LDA on r²SCAN+rVV10 geometries run on RuO2/o-Hf0.5Zr0.5O2/RuO2 stack in short circuit ((001)-oriented Pca2_1 film, O-terminated (100) electrodes), 8 cation planes thick, ordered alloy, rutile RuO2 strained to fit the film, abrupt single-domain model, polarization counted from cubic fluorite, with 1/2 O removed for each outermost cation at its top interface, polarized toward the top interface, polarity named as it started (remark: not checked against measurements; the film didn't stay uniform, so its phase and any polarization are only the starting ones; the relaxation didn't fully converge; an electrode reconstructed; an energy is sensitive to spin; the reference film became distorted at an interface; includes any change in the interface's reconstruction) finished: ΔE vs. stoichiometric interface (ref. O2, 0 K, no correction) = 3.65 eV per O removed
RPBE on r²SCAN+rVV10 geometries run on short-circuited Ru(0001)/HfO2(111)/Ru(0001) capacitor with a polar Pca2_1 film, 6 cation planes thick, hcp Ru strained to fit the film, abrupt single-domain model, polarization counted from cubic fluorite, with 1 O removed for each outermost cation at its top interface, polarized toward the top interface (remark: not checked against measurements; includes any change in the interface's reconstruction) finished: ΔE vs. stoichiometric interface (ref. O2, 0 K, no correction) = 3.57 eV per O removed
LDA on r²SCAN+rVV10 geometries run on TiN/o-ZrO2/TiN stack in short circuit ((001)-oriented Pca2_1 film, Ti-terminated (111) electrodes), 8 cation planes thick, rock-salt TiN strained to fit the film, abrupt single-domain model, polarization counted from cubic fluorite, with 1 O removed for each outermost cation at its top interface, polarized toward the top interface (remark: not checked against measurements; the film became distorted at an interface; includes any change in the interface's reconstruction) finished: ΔE vs. stoichiometric interface (ref. O2, 0 K, no correction) = 5.77 eV per O removed